Calculated properties

With HSE06 (partly with r²SCAN force constants) + T-matrix and Boltzmann transport, we obtain for Sn on Si's site in beta-Si3N4 (space group P63/m) (charge -2, Sn relaxed off the site, like an interstitial beside a vacancy, no free-carrier scattering, 1e20 defects/cm³, averaged over directions) (remark: the same calculation in r2SCAN missed its lab check on dopants that give free carriers; the defect's scattering is probably a little low; this method makes the pure crystal's conductivity far too high) a phonon thermal conductivity at room temperature with defect-induced force-constant changes but no mass difference of 91.1 W/(m K). With HSE06, we obtain for a defect pair of a vacancy on the Al sublattice and a Ge-on-Al substitution in wurtzite AlN (space group P6$_{3}$mc) (most stable configuration on the diffusion path) (remark: a rival form or path lies close; not checked against measurements) an algebraically smallest eigenvalue of P$_{ij}$, the elastic dipole tensor, in the -2 charge state with E$_{F}$ at the valence-band edge (positive if the crystal expands) of -7.3 eV, a second-largest principal value of the elastic dipole tensor P$_{ij}$ at q = -2 with the Fermi level at the valence band edge (positive sign for expansion) of 16.7 eV and an elastic dipole tensor, max. principal value (q = -2, E$_{F}$ at VBM, > 0 for expansion) of 16.9 eV. Calculations on an O atom (bonded to C and Al; accepting 2 H bonds from O) of intact adsorbed AlMe2(OiPr) on hydroxylated α-Al$_{2}$O$_{3}$ (0001) facet with bridge-bonded OH at a surface concentration of 15.3/nm² (0.73 nm⁻² coverage) with HSE06 ΔSCF on r²SCAN+rVV10 geometries (remark: not checked against measurements) yield an O 1s binding energy shift relative to O bonded to C and Al in gas-phase AlMe2(OiPr) of -1.57 eV. Calculations on surface decomposition of CH$_{3}$NH* to CH$_{2}$NH* + H* on the Al termination of RuAl(100) with harmonic transition-state theory on r²SCAN+rVV10//rev-vdW-DF2 (remark: the same calculation in rev-vdW-DF2 missed its lab check on barriers) yield a log10 of the forward rate constant in s⁻¹ at 200 °C of -1.0, a log10 of the forward rate constant in s⁻¹ at 300 °C of 1.4, a log10 of the forward rate constant in s⁻¹ at 400 °C of 3.2 and a 300 °C reverse rate constant per site at unit coverages, log10(k/s⁻¹) of 8.2. With r²SCAN+rVV10, we obtain for free-standing monolayer 1T-PtSe$_{2}$ with one Pt vacancy and one adsorbed K atom (remark: this method missed its lab check; the highest hop lies on one face, not in the crossing) a transition-state energy for penetration relative to the free atom of -1.49 eV, a transition-state energy for passing through the sheet, relative to bulk K of -0.57 eV and an energy difference between the penetration transition state and an adatom on the pristine sheet, positive if the transition state is higher of 0.55 eV. Calculations on a Si-on-In substitution in InAl$_{7}$N$_{8}$ (space group Cm) (ordered alloy, Si and In chemical potentials of -2.71 and 0 eV, respectively, referenced to the pure elements) with r²SCAN with HSE06 band edges + a hydrogenic model with r²SCAN's band mass (remark: not checked against measurements) yield a ΔE$_{f}$(q = 0) with the Fermi energy at the VBM of 1.29 eV. With r²SCAN+rVV10, we obtain for atomic F adsorbed on fluorinated bixbyite In2O3(111), with 3.4 bridging F per nm² (coverage 0.56 per nm²) (remark: a self-trapped state could be lower; the gap nearly closes, so it's sensitive to the cell and method) a min. d(F–In), adsorbate F to surface In of 2.36 Å. With ωB97M-V//ωB97X-D3(BJ), we obtain for gaseous nHexNH2 (name: hexylamine) a vertical ionization potential of 9.36 eV and an AIE of 8.52 eV. With PBE0-D3(BJ) on r²SCAN+rVV10 geometries, we obtain for the reaction Si-N + NH3 → Si-NH2 + H-N of one molecule with one Si-N bond in Si$_{2}$N$_{2}$O (amorphous) (single representative site, d(Si–N) = 1.69 Å, attacked Si coordination: 1 O + 3 N, leaving N coordination: 3 Si, ∠Si–N–Si = 90° and 156° to the breaking bond) (remark: a learned potential made the glass; the attacked bond doesn't fully break; a higher saddle may lie on the way) a calculated E$_{LUMO}$ − E$_{HOMO}$ at Γ for the TS cell of 5.04 eV. With ωB97M-V//r²SCAN+rVV10, we obtain for the reaction OH* + toluidine → C7H8N* + H2O (toluidine = p-toluidine) on methylated amorphous SiO2 (a model of SiOCH), with 2.8 Si-CH3 and 1.4 OH per nm² (1.45 nm² cell) (remark: not checked against measurements; one patch of a glass that a learned potential made; the slab may have a lower form) a ΔE$_{rxn}$ (separated reactants → adsorbed products) of -0.27 eV, a ΔE$_{rxn}$ (separated reactants → separated products) of 0.06 eV and an E$_{des}$ of the gaseous product of 0.33 eV. Calculations on a self-supporting film (orientation (110), thickness 1.11 nm) of Pt (space group Fm$\bar{3}$m) (8-atomic-layer-thick film) with r²SCAN on rescaled PBEsol geometries yield a DOS at E$_{F}$ of 2.08 states/(eV atom). Calculations on the reaction SiBr3* → SiBr2* + Br* on Si-terminated C49-TiSi2(021) (axes a < c < b) with optB88-vdW//rev-vdW-DF2 (remark: the same calculation in rev-vdW-DF2 missed its lab check; the saddle is mainly another motion than the bond's breaking) yield an energy barrier for the surface reaction from the adsorbed initial state of 0.31 eV.